First-principles data

We ran PBEsol on a random distribution of tantalum vacancies in TaC (Fm-3m, #225) (defect-to-lattice-site ratio 12.0:100, corresponding to 24% of the tantalum positions) (remark: some light atoms bonded to each other) and found that its shortest distance from Ta to the nearest Ta is 2.96 Å, its shortest distance from Ta to the nearest C is 1.95 Å and its shortest distance from C to the nearest C is 1.29 Å.
We ran PBEsol on antisite disorder in TaSi2 (P6222) (long-range order parameter 0.90, where 1 is ordered and 0 random) and found that its shortest distance from Ta to the nearest Ta is 2.60 Å, its shortest distance from Ta to the nearest Si is 2.48 Å and its shortest distance from Si to the nearest Si is 2.39 Å.